Simulation summary

* the gas-phase abstraction Co(tmeda)Cl2 + H → Co(CH3N(CH2)CH2CH2N(CH3)CH3)Cl2 + H2, tmeda: tetramethylethylenediamine: ωB97X-D3(BJ) H-H distance (new bond in the second product) 0.76 Å, H-H Mayer bond order (new bond in the second product) 1.00
* the gas-phase oxidative addition Ru(C6H6) + H2 → RuH2(C6H6): ωB97X-D3(BJ) H-H distance (broken bond, in the product) 1.86 Å, H-H Mayer bond order (broken bond, in the product) 0.03, Ru-H distance (new bond in the product) 1.60 Å, Ru-H Mayer bond order (new bond in the product) 0.90, Hirshfeld charge on the Ru in the product 0.26 e
* first-order saddle point along the gas-phase silylation pathway from SiH3N(CH3)2 + SiH4 to CH3N(CH3)SiH2SiH3 + H2, singlet pathway: ωB97X-D3(BJ) H-H distance (forming bond) 1.05 Å, H-H Mayer bond order (forming bond) 0.38
* the transition state of the gas-phase oxidative addition RhH(CO)3 + H2 → RhH3(CO)3, singlet path, step 1 of 2: ωB97X-D3(BJ) H-H distance (bond that the reaction breaks) 0.77 Å, H-H Mayer bond order (bond that the reaction breaks) 0.92, Rh-H distance (shorter bond that the reaction forms) 2.36 Å, Rh-H Mayer bond order (shorter bond that the reaction forms) 0.08, Rh-H distance (longer bond that the reaction forms) 2.86 Å, Rh-H Mayer bond order (longer bond that the reaction forms) 0.07